DFT results

Task: estimate the r2SCAN+rVV10 result for a-Si₀.₃₂₅C₀.₆₇₅:H (23 at.% H, ρ = 2.574 g/cm³) (remark: a learned potential made the glass).
Answer: k_min(300 K) in the Cahill-Pohl model 1.8 W/(m K), high-temperature minimum thermal conductivity (Cahill model) 2.9 W/(m K), longitudinal acoustic (LA) sound velocity vLA 10.3 km s⁻¹ and transverse sound velocity 5.93 km s⁻¹

Task: estimate the DFT-HSE06 result for a-SiSrTiOx (Si:Sr:Ti = 53:39:8) (remark: a learned potential made the glass).
Answer: calculated gap with tail states 4.826 eV

Task: estimate the r2SCAN+rVV10 result for a-Ge–S (42 at.% Ge and 58 at.% S) (remark: a learned potential made the glass).
Answer: mass density (ρ) 3.242 g/cc, tensile modulus 25.781 GPa, average coordination number 2.800, mean bond length ⟨d⟩ 2.288 Å and formation energy E_f -0.231 eV/atom

Q: What does r2SCAN+rVV10 give for a-ZnSiWOx (Zn:Si:W = 51:30:19) (remark: a learned potential made the glass; this method failed its lab check; its conductivities tend to be low)?
A: The κAF at 600 K is 0.643 W/(m K).

Task: estimate the r2SCAN+rVV10 result for a-Si-Al-Hf-O-N (cation ratio Si:Al:Hf = 40:31:29, N/(N+O) = 0.5) (remark: a learned potential made the glass).
Answer: k_min(300 K) in the Cahill-Pohl model 1.2 W/(m K), high-temperature minimum thermal conductivity (Cahill model) 1.4 W/(m K), longitudinal acoustic (LA) sound velocity vLA 6.38 km s⁻¹ and transverse sound velocity 3.49 km s⁻¹

Q: What does r2SCAN+D3 give for a-Ga–Ge–As–Te–S (8 at.% Ga, 29 at.% Ge, 7 at.% As, 24.1 at.% Te and 31.9 at.% S) (remark: a learned potential made the glass)?
A: The energy of formation is -0.177 eV/atom.

Q: What does DFT-HSE06 give for Pb on Ti's site in amorphous TiO2 (mean over sites) (remark: this method failed its lab check; a learned potential made the glass)?
A: The charge-state transition level (0/+1) referenced to the VBM is 1.06 eV, the charge-state transition level (0/+1) under the CBM is 3.18 eV, the charge-state transition level (−1/0) referenced to the VBM is 2.82 eV, the charge-state transition level (−1/0) under the CBM is 1.42 eV, the charge-state transition level (−2/−1) referenced to the VBM is 1.58 eV and the charge-state transition level (−2/−1) under the CBM is 2.66 eV.

Task: estimate the r2SCAN+rVV10 result for amorphous Hf54Si25Al21 oxynitride with 30% N (remark: a learned potential made the glass).
Answer: mass density (ρ) 7.08 g/cc